Calculated properties

With DFT (r2SCAN), we obtain for AgInVF6 (space group F-43m) an electronic density of states near the Fermi level (within about 0.2 eV) of 0.905 states/eV per atom, a spin polarization ratio near the Fermi energy of 100 % and a maximum spin magnetic moment on a single atom of 1.038 μB.

With rVV10, we obtain for C6F8O4 (space group P-1) (6 GPa) a volume per atom of 9.6 Å³/atom.

With hybrid DFT (HSE06), we obtain for layered perovskite Sr2Nb2O7 (space group Cmc2_1) ((001) plane strained biaxially by -4.5%) a theoretical E_g^dir of 4.850 eV. In the lab, unstrained Sr2Nb2O7 ((110) layered perovskite, Cmc21) shows a band gap of 4.1 eV.

Calculations on Pb2Ti4O9F2 (space group C2/m) ((010) plane strained biaxially by +2%) with GLLB-SC yield an electron effective mass m* of 1.88 m_e.

With hybrid DFT (HSE06), we obtain for K3AsS4 (space group I-43m) (constrained to the Rb3AsS4 lattice) a mean distance to the closest neighbouring atom of 2.600 Å and a mean bond length between the K site and its 4 nearest neighbours of 3.290 Å.

Calculations on Cu2ZnGeS4 (space group Ama2) ((100) plane strained biaxially by +1.5%, remaining dimensions unchanged) with DFT (r2SCAN) yield a theoretical VBM–CBM gap of 0.00 eV. In experiments on unstrained Cu2ZnGeS4 (wurtz-stannite, Pmn21), the band gap is 2.14 eV (indirect, E parallel to b, extrapolated to 0 K, polarised optical absorption).

With PBEsol0, we obtain for Pb3Si3N8 (space group P-6) a theoretical E_g^dir of 1.966 eV.

Calculations on Fe6GeO8 (space group Fm-3m) (6 GPa) with DFT (r2SCAN) yield a unit cell dimension a of 8.859 Å, a ρ_calc of 5.118 g/cm^3, a mean distance to the closest neighbouring atom of 1.880 Å and a mean bond length between the Fe site and its 4 nearest neighbours of 1.863 Å.

Calculations on Au3AgBi2In2 (space group Cm) with DFT-PBEsol yield an electronic density of states near the Fermi level (within about 0.4 eV) of 0.382 states/eV per atom and a relative energy vs. Pmmm ordering of -52.26 meV atom⁻¹.

With DFT (r2SCAN), we obtain for MnCo4Ga3 (space group Pmmm) (remark: doubtful) an electronic density of states near the Fermi level (within about 0.2 eV) of 0.373 states/eV per atom, a spin polarization ratio near the Fermi energy of 46.68 % and a maximum spin magnetic moment on a single atom of 3.423 μB.

Calculations on CrInAl2 (space group I4/mmm) with PBEsol+DMFT yield a largest persistent d-electron local moment in the paramagnet of 2.008 μB and a highest instantaneous on-site magnetic moment of the d electrons of 2.712 μB.

Calculations on NbPd6Cu (space group Amm2) with DFT (r2SCAN) yield a volume per atom of 14.8 Å³/atom.

With hybrid DFT (HSE06), we obtain for YRu2Zn3 (space group P6/mmm) a c33 of 264.1 GPa, a c44 of 57.74 GPa, a polycrystalline Poisson's ratio ν (Hill average) of 0.393, a longitudinal wave velocity of the polycrystalline aggregate of 4.602 km/s, an aggregate shear-wave velocity V_S of 1.931 km/s and a θ_D from the mean sound velocity of 255.2 K.

With GAM, we obtain for CoAg5Al (space group I4mm) a net magnetic moment μ of 0.26 Bohr magnetons per atom.

Calculations on Sn2C3 (space group R3m) (2 GPa) with DFT (r2SCAN) yield a volume per atom of 14.1 Å³/atom.

With DFT-PBEsol, we obtain for Mg4CdHgBe2Se8 (space group Pm) a hole eff. mass (directional harmonic avg.) of 0.347 m_e.

Calculations on Rb2SrSn2S4 (space group C2/m) with GW (G0W0@HSE06) yield a theoretical VBM–CBM gap of 1.94 eV.

Calculations on SrRhO6Br (space group P312) with SevenNet-0+D3(BJ) (machine-learned potential) (remark: without LO-TO splitting) yield a highest optical phonon frequency at Γ of 605 cm^-1.

With hybrid DFT (HSE06), we obtain for Sr3Ca3Sn10 (space group C2) a volume per atom of 30.2 Å³/atom.

With PET-OMAD-S (machine-learned potential), we obtain for Au2C3S3 (space group P-1) a G_VRH of 13.19 GPa, a Young's modulus (Voigt–Reuss–Hill average) of 33.24 GPa, a polycrystalline Poisson's ratio ν (Hill average) of 0.261, a longitudinal wave velocity of the polycrystalline aggregate of 2.566 km/s, an aggregate shear-wave velocity V_S of 1.460 km/s and a θ_D from the mean sound velocity of 185.6 K.

With hybrid DFT (HSE06), we obtain for β-Ge3N4 ((11-20) plane strained biaxially by +3%, remaining dimensions unchanged) an electron effective mass m* of 0.24 m_e.

With DFT (r2SCAN), we obtain for AgBiSb2Te4 (space group Fmmm) an electronic density of states near the Fermi level (within about 0.4 eV) of 0.439 states/eV per atom.

Calculations on WPt4 (space group I4/m) with DFT (r2SCAN) yield a ΔH_f of -0.27 eV per atom.

With CHGNet 0.3.0 (machine-learned potential), we obtain for UFe3B2 (space group P6/mmm) ((0001) plane strained biaxially by +4.5%) (remark: without LO-TO splitting) a highest optical phonon frequency at Γ of 498 cm^-1.

Calculations on MnCdAl2 (space group I4/mmm) (on the lattice of MnGaAl2) with DFT (r2SCAN) yield an electronic density of states near the Fermi level (within about 0.2 eV) of 0.491 states/eV per atom, an average band velocity magnitude at E_F of 3.906 10⁵ m/s, a spin polarization ratio near the Fermi energy of -41.14 % and a maximum spin magnetic moment on a single atom of 2.317 μB.

Calculations on Ge4Sb2Se7 (space group R-3m) with r²SCAN+rVV10 yield a ρ_calc of 5.792 g/cm^3, a mean distance to the closest neighbouring atom of 2.787 Å, a unit cell dimension a of 3.984 Å, a lattice parameter c of 68.01 Å and a d_avg (Se site to first-shell neighbours) of 2.831 Å.

Calculations on Cu4Fe3Ni (space group P-4m2) with optB88-vdW yield a theoretical VBM–CBM gap of 0.00 eV.

With MVS, we obtain for Ag3Cu4 (space group I4/mmm) ((001) plane strained biaxially by -3%) an electronic density of states near the Fermi level (within about 0.2 eV) of 0.280 states/eV per atom.

With DFT (LDA), we obtain for Ir3PtNi2 (space group P3m1) an electronic density of states near the Fermi level (within about 0.2 eV) of 1.576 states/eV per atom, a spin polarization ratio near the Fermi energy of -27.66 %, a maximum spin magnetic moment on a single atom of 0.589 μB and a M_orb for the most magnetic atomic species of 0.049 μB.

Calculations on Ca2Pb4Se3S3 (space group P2/m) with HISS yield a volume per atom of 26.9 Å³/atom.

Calculations on Sc2Y2GaP5 (space group R-3m) with HLE17 yield an electronic density of states near the Fermi level (within about 0.2 eV) of 0.110 states/eV per atom.

Calculations on Ba3SrGe2O6 (space group P-3m1) ((10-10) plane strained biaxially by -2%) with PET-OMat-S (machine-learned potential) yield a volume per atom of 19.2 Å³/atom.